Calculated properties

At the r2SCAN level, layered perovskite IrSr2O4 shows a modulus of rigidity (G) of 54 GPa and a Young modulus of 143 GPa.

At the r²SCAN+U level, hexagonal VRuAl2O6 in #194 shows a formation energy from the elements of -2.42 eV/atom.

According to r2SCAN, orthorhombic IrAlSr2S5 in #29 has an average volume per atom of 21.5 A^3/atom.

At the r2SCAN level, a (610)-oriented orthorhombic Tc2Li4ON4 surface in #51 (remark: may be polar) shows a surface energy of 1.47 J m⁻².

At the r2SCAN level, tetragonal FeTi10Sb5 in #97 shows an energy lowering from the most stable collinear to a spiral spin structure of 0.0 meV per magnetic atom, a departure from collinearity between the closest mutually rotated neighbouring moments in the spiral of 0.00 degrees and a turn angle per unit length of the magnetic spiral of 0 ° per nm.

According to r2SCAN, C11b Al2Fe has a D_calc of 4.81 g/cc, a decomposition energy ΔEd (compound minus competing phases) of -21 meV per atom, an E_coh of 4.21 eV/atom and a Fermi-level density of states of 0.01 per eV per atom.

At the r²SCAN+U level, tetragonal VTeF2 in #141 shows a maximum magnetic moment on an individual atom of 1.62 Bohr magnetons, a μ_0M_s of 0.27 T, an absolute DOS spin polarization at EF of 99 % and an energy by which FM order is favored over the best competing order of 10.1 meV per magnetic atom.

At the r²SCAN+rVV10 level, a (100)-oriented triclinic Tl2Sb2SeS3 surface in #2 shows a surface energy of 0.20 J m⁻².